Simulation summary

r2SCAN run on Cu2CdSiSe3Te (space group Cm), (010) surface, 12.3 Å film finished: computed band gap = 1.32 eV